Formula & Symmetry & System & Method & Remark & Ionisation energy by G0W0 [eV] & Electron affinity by G0W0 at the most stable face [eV] \\
\hline
LiZn6IO4F12 & Pmmm & (010) surface & band alignment in G0W0 (on r²SCAN's bands) & from the mean of two faces 0.8 eV apart & 10.04 & 6.35 \\